Computed values

According to r²SCAN+rVV10, monoclinic NaSbH2Cl8 (No. 12) has an average Bader volume of Na of 9.3 Å^3, an average Bader volume of Sb of 12.2 Å^3, an average Bader volume of H of 3.9 Å^3 and an average Bader volume of Cl of 32.0 Å^3.

At the r²SCAN level, trigonal FePd7Cu4 (No. 164) shows an average Bader volume of Fe of 10.2 Å^3, an average Bader volume of Pd of 15.7 Å^3 and an average Bader volume of Cu of 11.1 Å^3.

At the r²SCAN level, LaCuF6 (R-3) shows an average Bader volume of La of 19.2 Å^3, an average Bader volume of Cu of 6.9 Å^3 and an average Bader volume of F of 14.9 Å^3.

According to r²SCAN+rVV10, triclinic Sm(NO3)3·6H2O (No. 2) has an average Bader volume of N of 5.7 Å^3, an average Bader volume of H of 1.8 Å^3, an average Bader volume of Sm of 14.4 Å^3 and an average Bader volume of O of 15.8 Å^3.

At the r²SCAN level, Ir2WAl (P4/mmm) shows an average Bader volume of Ir of 19.6 Å^3, an average Bader volume of W of 13.1 Å^3 and an average Bader volume of Al of 4.2 Å^3.

According to r²SCAN+rVV10, monoclinic CsCuZrBr6 (No. 5) has an average Bader volume of Cs of 40.0 Å^3, an average Bader volume of Cu of 14.8 Å^3, an average Bader volume of Zr of 12.9 Å^3 and an average Bader volume of Br of 38.2 Å^3.

At the r²SCAN level, tetragonal Y2IrPd3Ge4 (No. 115) shows an average Bader volume of Y of 15.7 Å^3, an average Bader volume of Ir of 21.8 Å^3, an average Bader volume of Pd of 20.0 Å^3 and an average Bader volume of Ge of 16.8 Å^3.

According to r²SCAN+U+rVV10, triclinic MgMn5FeO12 (No. 1) has an average Bader volume of Mg of 4.9 Å^3, an average Bader volume of Mn of 7.0 Å^3, an average Bader volume of Fe of 7.7 Å^3 and an average Bader volume of O of 13.0 Å^3.